Simulation summary

compound & symmetry & system & method & assured hole density-of-states effective mass (G0W0) [mₑ] & hole Fermi-surface complexity factor from one-shot GW & assured hole complexity factor (G0W0) \\
\hline
HgAg2GeTe2Se2 & C2 & start: r²SCAN, carriers: holes & G₀W₀@r²SCAN & 0.44 & 0.8 & 0.8 \\